{"formula": "α-cristobalite SiO2 (101) with silanol number αOH = 4.9 nm⁻² (single silanols)", "case": "C atom (in C8H21HfN2O2; bonded to 3 H and N; one of 2 alike) of the adsorbed product of the step O-Hf(NEtMe)3* + glycol → O-Hf(NEtMe)2(OCH2CH2OH)* + HNEtMe (earlier: Hf(NEtMe)4 binds at O-H and loses NEtMe as HNEtMe), coverage = 0.61/nm2", "xc": "r²SCAN+rVV10", "remark": "the product may have lower forms", "shortest C–H bond length [angstrom]": 1.09, "longest C–H bond length [angstrom]": 1.10, "carbon–nitrogen bond length [angstrom]": 1.45, "height above the topmost non-hydrogen atom of the adsorbate-free surface [angstrom]": 3.9}
{"formula": "bare (110)-oriented molybdenum surface", "case": "C atom (in C2H4; bonded to 2 H and C, and to 3 Mo of the surface) of the adsorbed product of the step Et* → CH2=CH2* + H* (earlier: Et is adsorbed alone), coverage = 0.89/nm2", "xc": "r²SCAN+rVV10", "remark": "the product may have lower forms", "shortest C–H bond length [angstrom]": 1.10, "longest C–H bond length [angstrom]": 1.14, "bonded C–C distance [angstrom]": 1.50, "shortest C–Mo bond length to the surface [angstrom]": 2.38, "maximum C–Mo bond distance to the substrate [angstrom]": 2.49, "height above the topmost non-hydrogen atom of the adsorbate-free surface [angstrom]": 1.8}
{"formula": "bare Ru(0001)", "case": "C atom (bonded to 3 H and C; one of 2 alike) of intact adsorbed tricarbonyl(2,3-dimethylbutadiene)ruthenium, coverage 0.99 per nm²", "xc": "r²SCAN+rVV10", "remark": "at best metastable, as a reacted form is lower", "shortest C–H bond length [angstrom]": 1.09, "longest C–H bond length [angstrom]": 1.10, "bonded C–C distance [angstrom]": 1.50, "height above the topmost non-hydrogen atom of the adsorbate-free surface [angstrom]": 4.8}
{"formula": "bare (0001) surface of α-Al2O3", "case": "C atom (in C3H9Si; bonded to 3 H and Si; C-Si 1.90 Å) of the adsorbed product of the step SiMe3Cl → SiMe3* + Cl*, coverage = 0.73/nm2", "xc": "r²SCAN+rVV10", "remark": "the product may have lower forms", "shortest C–H bond length [angstrom]": 1.09, "longest C–H bond length [angstrom]": 1.11, "height above the topmost non-hydrogen atom of the adsorbate-free surface [angstrom]": 2.4}